Computed values

At the r²SCAN level, a Σ13(320) boundary in copper decorated with oxygen at interstitial void 3 shows an energy of segregation per defect of -1.16 eV, a boundary energy γ of 0.0400 J/m2, a GB excess volume of 0.624 Å and a specific resistance of 0.744 fΩ m². At the r²SCAN (our DFT code, on a learned potential's structure, mesh ang: 32) level, the O-decorated (11-21) grain boundary of Ru (interstitial site no. 1) shows an energy of segregation per defect of -0.77 eV and a boundary energy γ of 0.44 J/m2. At the r²SCAN (VASP, on a learned potential's structure, cutoff ev: 450, mesh ang: 32) level, a Σ9(114) grain boundary in Cu with substitutional S at the loose site shows an energy of segregation per defect of -0.19 eV and a boundary energy γ of 0.6 J/m2. At the r²SCAN (our DFT code, on a learned potential's structure, mesh ang: 32) level, the Cu Σ13(510) GB with interstitial C (site 1), substitutional O (expanded site) and one Cu vacancy (compressed site) shows an energy of segregation per defect of -0.86 eV. At the PET-MAD (a learned potential) level, a (10-11) grain boundary in ruthenium doped substitutionally with sulfur at the site of small local atomic volume shows an energy of segregation per defect of -0.59 eV and a GB excess volume of 0.828 Å. According to PET-MAD (a learned potential), a Σ11(113) CSL boundary in Rh with N occupying interstice 1 in a 2-fold enlarged cell has an energy of segregation per defect of -0.27 eV, a boundary energy γ of 0.25 J/m2 and a GB excess volume of 0.332 Å. At the r²SCAN level, a Σ19(116) grain boundary in W with substitutional S at the loose site shows an energy of segregation per defect of -3.03 eV and a GB excess volume of 0.972 Å. At the r²SCAN level, a Σ13(134) grain boundary in Rh with Si in hole 1 shows an energy of segregation per defect of -1.50 eV, a boundary energy γ of 0.96 J/m2, a GB excess volume of 0.555 Å and a specific resistance of 0.494 fΩ m². According to r²SCAN, the Mo Σ3(111) CSL boundary with C solute in interstitial void no. 1 (2-fold simulation cell) has an energy of segregation per defect of -2.38 eV and a GB excess volume of 0.377 Å. At the r²SCAN (VASP, on a learned potential's structure, cutoff ev: 450, mesh ang: 45) level, the Cu Σ5(210) GB with interstitial C (site 3) in a 2× supercell shows an energy of segregation per defect of -0.89 eV and a boundary energy γ of 0.51 J/m2. At the r²SCAN (our DFT code, on a learned potential's structure, cutoff ev: 500, grain ang: 22, mesh ang: 48, relaxed ang: 10) level, a (10-11) grain boundary in Ru with C in hole 3, in a 2-fold cell shows an energy of segregation per defect of -0.29 eV and a boundary energy γ of 0.43 J/m2. At the r²SCAN level, a Σ11(113) CSL boundary in Co with C occupying interstice 1 in a 2-fold enlarged cell shows an energy of segregation per defect of -0.9 eV, a boundary energy γ of -0.15 J/m2 and a GB excess volume of 0.161 Å. According to PET-MAD (a learned potential), a Σ11(113) GB in Ir with interstitial Si (site 1) and substitutional H (compressed site) has an energy of segregation per defect of -0.4 eV, a boundary energy γ of -0.59 J/m2 and a GB excess volume of 1.19 Å. At the r²SCAN (our DFT code, on a learned potential's structure, mesh ang: 24) level, a Σ3(111) grain boundary in Mo with S in hole 1 shows an energy of segregation per defect of -2.32 eV and a boundary energy γ of -0.0400 J/m2. According to r²SCAN (VASP, on a learned potential's structure, cutoff ev: 450, mesh ang: 32, semicore: True), a Σ9(114) grain boundary in Mo with O in hole 2 has an energy of segregation per defect of -1.81 eV. At the HSE06 (our DFT code, on a learned potential's structure, coarse mesh) level, a (10-15) ruthenium grain boundary decorated with C interstitials in voids 1 and 3 and a substitutional O atom on the compressed lattice site shows an energy of segregation per defect of -1.51 eV.